DFT results

CuSc₄S₂ [Cmcm] by DFT-r2SCAN -> mean Bader charge (Sc) 1.41 e, mean Bader charge (Cu) -2.25 e, mean Bader charge (S) -1.70 e
CuAgF₅ [P1̄] by DFT-r2SCAN -> magnetic moment 0.0 μB/atom
Co₂Y₂GeSiC [Cm] by DFT-r2SCAN -> mean Bader basin volume (Y) 14.7 Å³, mean Bader basin volume (Co) 13.6 Å³, mean Bader basin volume (Ge) 20.9 Å³, mean Bader basin volume (Si) 19.2 Å³, mean Bader basin volume (C) 13.0 Å³
Ho3FeB7 [Cmcm] by DFT-r2SCAN -> elastic constant (C44) 167 GPa, elastic constant (C55) 171 GPa, elastic constant (C66) 167 GPa
La₃SrGe₈ [P4̄m2] by DFT-r2SCAN -> interband ε2 (0.5 eV) 42, interband ε2 (0.75 eV) 62, interband ε2 (1 eV) 45, interband ε2 (1.25 eV) 36, interband ε2 (1.5 eV) 26, interband ε2 (2 eV) 16
Cs₃As [P6₃cm] by DFT-HSE06 -> theoretical least direct gap 0.71 eV, theoretical band gap with spin-orbit coupling 0.65 eV
Sr2CaUN4 [P2/m] by r²SCAN shifted to the HSE06 gap -> refractive index at long wavelengths 2.49, electronic permittivity 6.20, refractive index at 589 nm 2.72, birefringence at long wavelengths 0.182, birefringence at 589 nm 0.209, onset of direct absorption at 1 per μm 2.54 eV
AmTe₂O₅Br [I4/mmm] by r²SCAN+rVV10 shifted to the HSE06 gap -> onset of direct absorption at 1 per μm 3.15 eV, theoretical onset above band gap 0.15 eV, onset of direct absorption at 10 per μm 5.16 eV, direct absorption at 589 nm 0.00 per μm, efficiency of an ideal solar cell 0.5 μm thick by direct absorption 1.8 %
TiAuIn [F-43m] by DFT-r2SCAN -> elastic constant (C11) 164 GPa, elastic constant (C12) 95.2 GPa, elastic constant (C44) 58.2 GPa
Ba3PdZn [P21/m] by DFT-r2SCAN -> electrons per atom (filled shells, Ba 5p) 6.0, band centre from the Fermi level (filled shells, Ba 5p) -14.42 eV, electrons per atom (filled shells, Pd 4d) 9.7, band centre from the Fermi level (filled shells, Pd 4d) -2.77 eV, electrons per atom (filled shells, Zn 3d) 10, band centre from the Fermi level (filled shells, Zn 3d) -7.32 eV
Pd₃Li₂B [P4₃32] by DFT-r2SCAN -> unscreened plasma energy of free electrons 2.82 eV, plasmonic quality −ε1/ε2 at 633 nm 0.12, sunlight absorbed by an opaque piece 39 %, daylight through a 10 nm film 27 %, mean interband ε2 from 800 to 2500 nm 42
C₁₂H₇ClFN₃ [P1̄] by r²SCAN+rVV10 -> hydrostatic bulk modulus 11.6 GPa
Cd₃RbCl₇ [C2/m] by r²SCAN+rVV10 -> electrons per atom (filled shells, Rb 4p) 6.0, band centre from the valence band top (filled shells, Rb 4p) -8.57 eV, electrons per atom (filled shells, Cd 4d) 10, band centre from the valence band top (filled shells, Cd 4d) -6.75 eV, electrons per atom (filled shells, Cl 3p) 5.7, band centre from the valence band top (filled shells, Cl 3p) -1.50 eV
Rb3As2Br9 [P-3m1] by r²SCAN+rVV10 -> energy above hull 0.0 meV/atom, cohesive energy 2.75 eV/atom, density 4.14 g/cm³
NiCsAsO₄ [R3̄] by r²SCAN+U -> nearest neighbours (As–O) 1.67 Å, nearest neighbours (Ni–O) 2.08 Å, nearest neighbours (Cs–O) 2.96 Å
IrLiF₅ [C2/c] by DFT-r2SCAN -> distance to the next valence band of its spin 0.00 eV